First-principles data

| formula | space group | case | method | remark | quadrupole coupling eQVzz/h of ⁹¹Zr [MHz] |
|---|---|---|---|---|---|
| monoclinic ZrO2 | P21/c | La on Zr's site next to Ta on Zr's site, charge +1, spin 1/2, about C1 symmetry, nucleus: Zr with 7 O at 2.01 to 2.71 Å, 2.71 Å from the atom with the most spin | r2SCAN on HSE06 geometries | not checked against measurements; a lower, rearranged state exists; the sign means little, as η is near 1 | -26.4 |